Task: estimate the r2SCAN+D4 result for cubic sodium strontium aluminum hydride (NaSrAlH₆) (space group F4̄3m) (+3% shear, axes [001] and [110]) (remark: without LO-TO splitting).
Answer: highest-frequency Γ mode without LO–TO splitting 1591 1/cm

Q: What does LDA give for cubic intermetallic LiNbOsPb (space group F4̄3m) (remark: without LO-TO splitting)?
A: The highest-frequency Γ mode without LO–TO splitting is 381 1/cm.